Computed values

We ran PBEsol on CrRu5Al4 (space group P4/mmm) and found that its density of states within about 0.2 eV of the Fermi level is 0.742 states/eV per atom, its spin polarisation near the Fermi level is 18.29 % and its largest spin moment on one atom is 1.127 μB. We ran HSE06 on Ag₂Cu₃ (space group P4/nmm) and found that its calculated band gap is 0.00 eV.